DFT results

Formula & System & Functional & Ionization energy [eV] \\
\hline
SnSb2Te4 & sheet & DFT-PBE & 4.97 \\